bare W(110), reaction SiH2(NEt2)2 → SiH2(NEt2)* + NEt2* (SiH2(NEt2)2 = bis(diethylamino)silane) at a full inhibitor layer of butanethiol (bound by BuSH → C4H9S* + ½ H2; 6.1 per nm²), 1.48 nm² cell, gas at 10 Pa by transition-state theory on rev-vdW-DF2//r2SCAN+rVV10 (remark: not checked against measurements; from a constrained structure, not a true saddle; the inhibitors move aside, over an unknown barrier; with estimated vibrations) → Arrhenius activation energy of the reaction from the adsorbed state (250 °C) 9.03 eV, log10 of the rate constant of the reaction from the adsorbed state in s⁻¹ (250 °C) -74.7, log10 of the reaction probability per collision (250 °C) -90.7
clean TiC (100) facet, reaction Ru(EtCp)2 → C14H17Ru* + H* (by C-H scission; Ru(EtCp)2 = bis(ethylcyclopentadienyl)ruthenium), 1.21 nm² cell by RPBE//r2SCAN+rVV10 (remark: r2SCAN+rVV10 missed its lab check on barriers; crowded by its periodic images) → activation barrier (from the adsorbed state) 1.50 eV, transition-state energy (relative to the separated reactants) 2.01 eV
hydroxylated m-ZrO2(-111) surface (4.5 bridging OH/nm²), reaction Ru(cymene)(chd) → Ru(cymene)* + chd (Ru(cymene)(chd) = (1,3-cyclohexadiene)(p-cymene)ruthenium), 1.33 nm² cell by r2SCAN+rVV10 (remark: this method missed its lab check on barriers; a higher saddle may lie on the way; a lower path may exist; an approximate top, which may be no true saddle; crowded by its periodic images; other bonds change too) → activation barrier (from the adsorbed state) 2.48 eV, transition-state energy (relative to the separated reactants) 1.28 eV
amorphous HfO2 with 6.7 OH per nm², reaction HfCl4 → HfCl3* + Cl* at a full inhibitor layer of butyltrihydroxysilane (bound by Si(nBu)(OH)3 + OH* → SiC4H11O3* + H2O; 4.2 per nm²), less one molecule per cell,, 1.19 nm² cell by optB88-vdW//r2SCAN+rVV10 (remark: not checked against measurements; one patch of a glass that a learned potential made; other bonds change too; the inhibitors move aside, over an unknown barrier; the reference layer relaxed to a lower form) → reaction energy (from the separated reactants to the adsorbed products) -1.63 eV